Computed values

| compound | symmetry | system | functional | remark | ¹³C Fermi contact term a [MHz] | dipolar ¹³C hyperfine coupling constant T (A∥ = a_iso + 2T) [MHz] | ∫(ρ↑ − ρ↓) dV over the atom's Voronoi cell [electrons] |
|---|---|---|---|---|---|---|---|
| 4H-SiC | P6_3mc, No. 186 | N atom occupying a C lattice site next to an interstitial H atom, 4H polytype, charge +1, spin 1/2, on the quasi-cubic site of C, about Cs symmetry, nucleus: C with 4 Si at 1.89 to 1.90 Å and 1 H at 2.06 Å, 2.06 Å from the atom with the most spin, mean of 2 alike | DD-PBE0 on HSE06 geometries | this charge is never the stable one | 23.7 | 6.14 | 0.057 |